Cd₄Te₃S [No. 25] by r2SCAN+rVV10 => C44 19.9 GPa, C55 19.8 GPa, C66 8.4 GPa
ZnTa2O6 [C2/m] by DFT (r2SCAN) => effective mass of electrons 2.10 m_0
LiNpF₆ [No. 12] by r2SCAN+U => total magnetic moment per atom 0.25 Bohr magnetons per atom
MgNiIrSn [F-43m] by DFT (r2SCAN) => Mg–Ir nearest-neighbor distance 2.70 Å, Mg–Ni nearest-neighbor distance 2.70 Å, Ni–Sn nearest-neighbor distance 2.70 Å
Ag₃Zn₂Al₃ [No. 2] by DFT (r2SCAN) => compression modulus 96 GPa
Sr₅As₃ [No. 193] by r2SCAN+rVV10 => Sr–As nearest-neighbor distance 3.08 Å
Ca₂CoIrO₆ [No. 14] by r2SCAN+U shifted to the HSE06 gap => computed offset of the absorption onset above the band gap 0.04 eV, photon energy at which the direct absorption coefficient reaches 10 μm⁻¹ 1.63 eV, direct absorption coefficient at 589 nm 40 per μm, η_max of an ideal 0.5 μm thick solar cell (direct transitions only) 30.6 %
La2PuO6 [Immm] by r2SCAN+U => principal component of the electric field gradient at the lanthanum site 4.43 ×10²¹ V/m², quadrupole asymmetry parameter for lanthanum 0.02, abs(CQ) for La 22.1 MHz, highest La NQR frequency 4.73 MHz
Ta6W5Ir [Immm] by DFT (r2SCAN) => average Bader volume per Ta atom 14.2 Å³, average Bader volume per W atom 18.6 Å³, average Bader volume per Ir atom 21.5 Å³
half-Heusler TbNiSb [No. 216] by DFT (r2SCAN) => average Bader volume per Tb atom 17.1 Å³, average Bader volume per Ni atom 16.4 Å³, average Bader volume per Sb atom 30.0 Å³
C₁₈H₁₂O₁₄Yb₂ [No. 2] by r2SCAN+rVV10 => average Bader volume per Yb atom 11.8 Å³, average Bader volume per H atom 4.6 Å³, average Bader volume per C atom 9.2 Å³, average Bader volume per O atom 15.5 Å³
CaIr₁₂B₆ [No. 166] by DFT (r2SCAN) => worst-axis ρ0λ 16.8 ×10⁻¹⁶ Ω m²
CsGdZnO3 [Cmcm] by DFT (r2SCAN) => mean net atomic charge of Cs from Bader analysis 0.84 e, mean net atomic charge of Gd from Bader analysis 2.10 e, mean net atomic charge of Zn from Bader analysis 1.15 e, mean net atomic charge of O from Bader analysis -1.36 e
Li2TiSe3 [C2/m] by hybrid DFT (HSE06) => computed Eg 1.16 eV
Ag₃NbTe₂S₂ [No. 35] by r2SCAN+rVV10 => volume 29.1 Å^3/atom
Ba₂InSn₆ [No. 164] by DFT (r2SCAN) => interband imaginary permittivity ε″ at 3 eV 17, interband imaginary permittivity ε″ at 5 eV 4.2
NiPS [No. 14] by DFT (r2SCAN) => occupation n_3d per Ni atom 8.7, centre of gravity of the occupied Ni 3d states with respect to the Fermi energy -3.27 eV, occupation n_3p per P atom 3.4, centre of gravity of the occupied P 3p states with respect to the Fermi energy -4.78 eV, occupation n_3p per S atom 4.5, centre of gravity of the occupied S 3p states with respect to the Fermi energy -5.07 eV
SrLa₃Cr₄O₁₂ [No. 8] by r2SCAN+U => total magnetic moment per atom 0.00 Bohr magnetons per atom
NaLiSb₂S₄ [No. 5], Mössbauer signal from 121Sb nuclei by DFT (r2SCAN) => ⟨δ⟩ relative to InSb -5.19 mm/s
Cu₂HgGeSeS₃ [No. 8] by hybrid DFT (HSE06) => computed smallest direct band-gap energy Eg,dir 0.94 eV, computed band gap including spin-orbit coupling 0.94 eV, computed smallest same-k valence-to-conduction gap with SOC 0.94 eV
CuZnPdF₆ [No. 163] by DFT (r2SCAN) => conduction-band density-of-states effective mass 5.6 m_0, electron effective density of states (Nc) at room temperature 3.4e+20 per cm³, energy distance to the next-lowest conduction band with the same spin orientation 0.02 eV, opposite-spin CB edge relative to the overall CB minimum 0.31 eV, mh 3.0 m_0, hole DOS effective mass 2.1 m_0
PbTcO4Cl [C2/m] by r2SCAN+rVV10 => effective mass of electrons 2.90 m_0
MnFe5Ni6 [Cmmm] by DFT (r2SCAN) => worst-axis ρ0λ 9.03 ×10⁻¹⁶ Ω m², spin polarization of the current 55 %
FrZnVP₆O₁₈ [No. 1] by r2SCAN+U => total magnetic moment per atom 0.07 Bohr magnetons per atom
Ta₆Ru₅Rh [No. 12] by DFT (r2SCAN) => g(EF) 0.49 per eV per atom
Ba₄BiAsO [No. 63] by r2SCAN shifted to the HSE06 gap with spin–orbit coupling => zero-frequency electronic refractive index 2.92, high-frequency dielectric constant 8.54, real part of the complex refractive index at 589 nm 3.36, Δn(λ → ∞) 0.106, birefringence at a wavelength of 589 nm 0.355, photon energy at which the direct absorption coefficient reaches 1 μm⁻¹ 0.93 eV
Sc₃Rh₂PtGa₃ [No. 189] by DFT (r2SCAN) => density of states at the Fermi level with spin-orbit coupling 0.64 per eV per atom
TlTaO₃ [No. 163] by r2SCAN+rVV10 => effective mass of electrons 0.52 m_0
LaSc₃Ag₄ [No. 123] by DFT (r2SCAN) => plasma energy ħω_p 3.95 eV, rms band velocity at the Fermi level 4.20 ×10⁵ m/s, ρ·λ 14.0 ×10⁻¹⁶ Ω m², min. plasma freq. 3.53 eV, maximum plasma energy ħω_p 4.15 eV, resistivity–mean free path product along the best axis 13.0 ×10⁻¹⁶ Ω m²
FeCu5 [C2/m] by DFT (r2SCAN) => worst-axis ρ0λ 19.3 ×10⁻¹⁶ Ω m²
CaScGa2 [Amm2] by DFT (r2SCAN) => interband imaginary permittivity ε″ at 3 eV 9.4, interband imaginary permittivity ε″ at 5 eV 8.7
LaSc₄Ga₅ [No. 123] by DFT (r2SCAN) => principal component of the electric field gradient at the lanthanum site -10.9 ×10²¹ V/m², quadrupole asymmetry parameter for lanthanum 0.00, abs(CQ) for La 54.3 MHz, highest La NQR frequency 11.6 MHz